Sr3Al2N4 [Pnna] | r²SCAN | cell volume per atom 15.7 Å³/atom
Zn12As7Te2 [#12], (100)-oriented surface | r²SCAN (remark: perhaps lowered by a distortion) | surface energy 0.45 J m-2
Pd4B [#6] | r²SCAN | mass per unit volume 10.88 g/cm3 | energy relative to competing phases 30 meV atom⁻¹ | cohesive energy E_c 4.73 eV/atom | DOS at the Fermi level 0.37 per eV per atom
Li3Cu3P2Se8 [I-43m] | r²SCAN+rVV10 | compression modulus 47 GPa
RaBa12O6(O2)7 [#139] | HSE06 | theoretical direct band gap 3.24 eV | theoretical energy gap including spin-orbit interaction 2.85 eV
Hf2AlN MAX phase [#194], (0001)-oriented surface | the study of adsorption in HSE06 (starting from r²SCAN's structures) | HSE06 adsorption energy of N -2.96 eV
Sr3Hf2O7 [Cmc21], (100) surface | r²SCAN | surface energy 0.80 J m-2
Ti47BeGe48 [Pm] | r²SCAN | cell volume per atom 16.0 Å³/atom
MgGa2Te4 [#166] | HSE06+D3 | formation energy per atom -0.54 eV/atom
K2Zn7Sn2As8 [P42/nmc] | r²SCAN+rVV10 | mass per unit volume 5.19 g/cm3 | energy relative to competing phases 37 meV atom⁻¹ | cohesive energy E_c 2.69 eV/atom
MgGa2I8 [#12], (201)-oriented surface | r²SCAN+rVV10 | surface energy 0.14 J m-2
NbV2S4 [#11] | r²SCAN | formation energy per atom -1.28 eV/atom